Task: estimate the HSE06 ΔSCF on r²SCAN geometries result for an In atom (with a share of the trapped electrons; neighbours O at 2.08, 2.08 and 2.31 Å; nearest metal In at 2.66 Å; 3.72 Å from the defect) at interstitial H (charge -1; as a hydroxyl; nearest metals In at 2.5 Å, In at 2.5 Å, In at 2.8 Å, In at 3.0 Å and In at 3.3 Å) in amorphous In-Ga oxide (In:Ga = 3:1) (remark: not checked against measurements; a learned potential made the glass; it may ionize in a larger cell; metals trap two of the electrons, and in HSE06 such forms are almost never as stable as charge +1; includes a lasting rearrangement of the glass; without the cell's charged background, about 0.2 eV higher per unit of positive charge).
Answer: ΔBE(In 3d) relative to the In mean in the defect-free film -0.32 eV

Q: What does HSE06 ΔSCF on r²SCAN geometries give for an In atom (with a share of the trapped electrons; neighbours O at 2.08, 2.08, 2.19 and 2.25 Å; nearest metal In at 2.88 Å; 1.7 Å from the defect) at an O vacancy (charge 0; the missing O was bonded to 4 In; nearest metals In at 1.7 Å, In at 2.2 Å, In at 2.3 Å, In at 2.6 Å and In at 3.8 Å) in amorphous In2O3 (remark: not checked against measurements; a learned potential made the glass; it may ionize in a larger cell; includes a lasting rearrangement of the glass)?
A: The ΔBE(In 3d) relative to the In mean in the defect-free film is -0.61 eV.

Task: estimate the HSE06 ΔSCF on r²SCAN geometries result for an In atom (with a share of the trapped electrons; neighbours O at 2.21, 2.25, 2.31, 2.35 and 2.40 Å; nearest metal In at 2.84 Å; 5.91 Å from the defect) at interstitial H (charge -1; as a hydroxyl; nearest metals In at 2.5 Å, In at 2.6 Å, In at 2.7 Å, Ga at 2.8 Å and Ga at 3.1 Å) in amorphous In-Ga mixed oxide with a molar In-to-Ga ratio of 2:1 (remark: not checked against measurements; a learned potential made the glass; metals trap two of the electrons, and in HSE06 such forms are almost never as stable as charge +1; includes a lasting rearrangement of the glass; without the cell's charged background, about 0.2 eV higher per unit of positive charge).
Answer: ΔBE(In 3d) relative to the In mean in the defect-free film -0.36 eV

Q: What does LAK ΔSCF on r²SCAN geometries give for an In atom (neighbours O at 1.99, 2.03, 2.07 and 2.16 Å; nearest metal Zn at 3.16 Å; 2.38 Å from the defect) at an O vacancy (charge +2; the missing O was bonded to 3 In and 1 Ga; nearest metals In at 2.4 Å, In at 2.5 Å, Ga at 2.6 Å, In at 2.8 Å and Zn at 3.4 Å) in a-InGaZnO (In:Ga:Zn = 5:1:6) (remark: not checked against measurements; a learned potential made the glass; without the cell's charged background, about 0.2 eV higher per unit of positive charge)?
A: The ΔBE(In 3d) relative to the In mean in the defect-free film is 0.05 eV.

Task: estimate the r²SCAN ΔSCF result for an In atom (with a share of the trapped electrons; neighbours O at 2.14, 2.23 and 2.45 Å; H at 1.97 Å; nearest metal In at 3.24 Å; 1.52 Å from the defect) at an O vacancy with one H 3.1 Å away (charge -1; as H on metal; the missing O was bonded to 3 In; the metals nearest to the vacant site are In at 1.5 Å, In at 2.1 Å, In at 2.4 Å, Zn at 2.4 Å and In at 3.6 Å) in amorphous In-Zn mixed oxide with a molar In-to-Zn ratio of 2:1 (remark: not checked against measurements; a learned potential made the glass; it may ionize in a larger cell; metals trap two of the electrons, and in HSE06 such forms are almost never as stable as charge +1; includes a lasting rearrangement of the glass; without the cell's charged background, about 0.2 eV higher per unit of positive charge).
Answer: ΔBE(In 3d) relative to the In mean in the defect-free film -0.28 eV

Task: estimate the LAK ΔSCF on r²SCAN geometries result for an In atom (neighbours O at 2.16, 2.22, 2.27, 2.32 and 2.49 Å; H at 1.78 Å; nearest metal Zn at 3.15 Å; 1.78 Å from the defect) at two interstitial H from a split H2 (charge 0; as one H on metal and a hydroxyl; the metals nearest to either H are In at 1.8 Å, In at 2.6 Å, In at 2.6 Å, In at 2.6 Å and In at 2.7 Å) in a-InGaZnO (In:Ga:Zn = 4:1:1) (remark: not checked against measurements; a learned potential made the glass).
Answer: ΔBE(In 3d) relative to the In mean in the defect-free film 0.09 eV

Q: What does LAK ΔSCF on r²SCAN geometries give for an In atom (neighbours O at 2.06, 2.11, 2.24, 2.26 and 2.44 Å; H at 1.86 Å; nearest metal Zn at 3.13 Å; 1.86 Å from the defect) at an O vacancy holding two H (charge +2; as one H on metal and a hydroxyl; the missing O was bonded to 2 In and 2 Zn; nearest metals In at 1.9 Å, Zn at 2.1 Å, Zn at 2.2 Å, In at 2.6 Å and Zn at 3.7 Å) in a-InGaZnO (In:Ga:Zn = 5:1:3) (remark: not checked against measurements; a learned potential made the glass; without the cell's charged background, about 0.2 eV higher per unit of positive charge)?
A: The ΔBE(In 3d) relative to the In mean in the defect-free film is 0.17 eV.